Calculated properties

Calculations on HfI4 adsorbed on a full inhibitor layer of butanethiol (bound by BuSH → C4H9S* + ½ H2; 5.7 per nm²), less one molecule per cell, on bare Ru(0001) (1.57 nm² cell, gas at 10 Pa) with transition-state theory on optB88-vdW//r²SCAN+rVV10 (remark: not checked against measurements; it binds more strongly between the inhibitors; rates may be too high at low temperature; with estimated vibrations) yield a log10 of the equilibrium fractional coverage by the intact molecule, ignoring reactions (250 °C) of -5.6.